Computed values

formula & symmetry & theory & remark & result \\
\hline
Nb2PtSe4S2 & No. 12 & r2SCAN+rVV10 & - & rigidity modulus 23.6 GPa; modulus of elasticity in tension 59.6 GPa; Poisson's ratio (μ) 0.26; ρ 6.54 g/cc; bulk modulus −V(∂P/∂V) 32.0 GPa; universal elastic anisotropy index 3.4 \\
C14H13BN6ORuS & No. 2 & r2SCAN+rVV10 & - & hole effective mass at 18° from [1−10] 23 mₑ \\
VCoGa & No. 189 & r2SCAN & - & maximum sphere-projected spin moment 0.71 Bohr magnetons \\
Cu3MgFe4O12 & No. 204 & r2SCAN+U & - & volume scaling exponent of the magnetic moment 0.20; bulk modulus −V(∂P/∂V) 202 GPa \\
ordered SrSe0.25S0.75 & No. 221 & r2SCAN+rVV10 & - & density-of-states mass of conduction electrons 1.0 mₑ; effective density of states in the conduction band at 300 K 2.5e+19 cm^-3; energy of the next conduction band above the lowest one 0.00 eV; hole eff. mass 0.88 mₑ; hole DOS effective mass 1.9 mₑ; valence band effective density of states N_v at 300 K 6.8e+19 cm^-3 \\
Cs4NpBr7 & No. 12 & r2SCAN+rVV10 & - & calculated smallest valence-to-conduction band separation at the same k-point 1.79 eV; calculated SOC-corrected band gap 1.59 eV \\
Sr3SmRhO6 & No. 167 & r2SCAN & - & rigidity modulus 62.8 GPa; modulus of elasticity in tension 160 GPa; Poisson's ratio (μ) 0.27; ρ 6.38 g/cc; bulk modulus −V(∂P/∂V) 115 GPa; universal elastic anisotropy index 0.37 \\
Zr3Co2In3 & No. 189 & r2SCAN & metallic, and in good metals electrons carry most of the heat & Pugh's ratio B/G 1.77; compressional wave velocity 5.00 km s⁻¹; v_t 2.83 km s⁻¹; v_m 3.15 km s⁻¹; Debye temperature θ_D 351 K; κ_L,min 0.83 W/m-K \\